When the largely disordered Zn/ZrO2 interface, interfacial oxygen 4.5 nm⁻² is calculated with DFT (r2SCAN) (remark: a learned potential made the glass), the work function Φ of the detached electrode is 5.235 eV.
We ran DFT (r2SCAN) on the AlMo/Al2O3 interface (remark: a learned potential made the glass) and found that its work function Φ of the detached electrode is 4.197 eV and its work per unit area to separate the interface without relaxation is 1.600 J/m².
We ran DFT (r2SCAN) on Al3Pt on amorphous HfO2 (remark: a learned potential made the glass) and found that its work function Φ of the detached electrode is 4.145 eV and its work per unit area to separate the interface without relaxation is 2.216 J/m².
We ran DFT (r2SCAN) on crystalline Ti3NbC4 on amorphous HfO2 (remark: a learned potential made the glass) and found that its work function Φ of the detached electrode is 3.840 eV and its work per unit area to separate the interface without relaxation is 1.756 J/m².
When the Sc3Tl/HfSiO4 interface is calculated with DFT (r2SCAN) (remark: a learned potential made the glass), the work function Φ of the detached electrode is 3.013 eV and the work per unit area to separate the interface without relaxation is 3.153 J/m².
We ran DFT (r2SCAN) on the NbV/Al2O3 interface (remark: a learned potential made the glass) and found that its work function Φ of the detached electrode is 3.839 eV and its work per unit area to separate the interface without relaxation is 2.644 J/m².
We ran DFT (r2SCAN) on the crystalline Hf3Ta/HfO2 interface, interfacial oxygen 7 nm⁻² (remark: a learned potential made the glass) and found that its work function Φ of the detached electrode is 3.931 eV and its work per unit area to separate the interface without relaxation is 2.834 J/m².
We ran DFT (r2SCAN) on the crystalline HfMoC2/Al2O3 interface (remark: a learned potential made the glass) and found that its work function Φ of the detached electrode is 3.537 eV and its work per unit area to separate the interface without relaxation is 1.506 J/m².
When the crystalline Mo3Nb/HfO2 interface, interfacial oxygen 2 nm⁻² is calculated with DFT (r2SCAN) (remark: a learned potential made the glass), the work function Φ of the detached electrode is 4.292 eV and the work per unit area to separate the interface without relaxation is 2.914 J/m².
When the Ti3Fe/HfSiO4 interface is calculated with DFT (r2SCAN) (remark: a learned potential made the glass), the work function Φ of the detached electrode is 3.363 eV and the work per unit area to separate the interface without relaxation is 2.618 J/m².
We ran DFT (r2SCAN) on the crystalline W3TiC4/Al2O3 interface (remark: a learned potential made the glass) and found that its work function Φ of the detached electrode is 4.073 eV and its work per unit area to separate the interface without relaxation is 0.911 J/m².
We ran DFT (r2SCAN) on the crystalline NbC/HfO2 interface, interfacial oxygen 4.5 nm⁻² (remark: a learned potential made the glass) and found that its work function Φ of the detached electrode is 5.105 eV.
When the NbOs/Al2O3 interface is calculated with DFT (r2SCAN) (remark: a learned potential made the glass), the work function Φ of the detached electrode is 3.866 eV and the work per unit area to separate the interface without relaxation is 2.633 J/m².
We ran DFT (r2SCAN) on the crystalline W3HfC4/ZrO2 interface (remark: a learned potential made the glass) and found that its work function Φ of the detached electrode is 3.744 eV and its work per unit area to separate the interface without relaxation is 2.113 J/m².
We ran DFT (r2SCAN) on the crystalline Ru3Al/ZrO2 interface, interfacial oxygen 4.5 nm⁻² (remark: a learned potential made the glass) and found that its work function Φ of the detached electrode is 5.411 eV and its work per unit area to separate the interface without relaxation is 2.341 J/m².
We ran DFT (r2SCAN) on crystalline Ti3VN4 on amorphous HfO2 with 4.5 O/nm² between them (remark: a learned potential made the glass) and found that its work function Φ of the detached electrode is 6.166 eV.
When the crystalline Ru3Ag/ZrO2 interface is calculated with DFT (r2SCAN) (remark: a learned potential made the glass), the work function Φ of the detached electrode is 4.837 eV and the work per unit area to separate the interface without relaxation is 1.325 J/m².
We ran DFT (r2SCAN) on the largely disordered BeTi/HfO2 interface, interfacial oxygen 2 nm⁻² (remark: a learned potential made the glass) and found that its work function Φ of the detached electrode is 3.764 eV and its work per unit area to separate the interface without relaxation is 3.760 J/m².
We ran DFT (r2SCAN) on the largely disordered NbNi/ZrO2 interface, interfacial oxygen 2 nm⁻² (remark: a learned potential made the glass) and found that its work function Φ of the detached electrode is 4.244 eV and its work per unit area to separate the interface without relaxation is 3.435 J/m².
When the Pb3Zr/ZrO2 interface is calculated with DFT (r2SCAN) (remark: a learned potential made the glass), the work function Φ of the detached electrode is 3.703 eV and the work per unit area to separate the interface without relaxation is 0.879 J/m².
When Au3Zr on amorphous Al2O3 is calculated with DFT (r2SCAN) (remark: a learned potential made the glass), the work function Φ of the detached electrode is 4.197 eV and the work per unit area to separate the interface without relaxation is 1.490 J/m².
We ran DFT (r2SCAN) on crystalline Ta3HfN4 on amorphous HfSiO4 with 2 O/nm² between them (remark: a learned potential made the glass) and found that its work function Φ of the detached electrode is 5.492 eV and its work per unit area to separate the interface without relaxation is 1.558 J/m².
When crystalline NbYC2 on amorphous HfSiO4 is calculated with DFT (r2SCAN) (remark: a learned potential made the glass), the work function Φ of the detached electrode is 3.992 eV and the work per unit area to separate the interface without relaxation is 2.814 J/m².
When the TlSi/ZrO2 interface is calculated with DFT (r2SCAN) (remark: a learned potential made the glass), the work function Φ of the detached electrode is 4.044 eV and the work per unit area to separate the interface without relaxation is 0.864 J/m².